Calculated properties

trigonal AlInBSb3 [P3m1, no. 156]; LDA; lowest optical phonon frequency at Γ (imaginary shown as negative): 35.47 1/cm
cubic NiZnScMg [F-43m, no. 216]; PET-OMat-S (machine-learned potential); lowest optical phonon frequency at Γ (imaginary shown as negative): 94.75 1/cm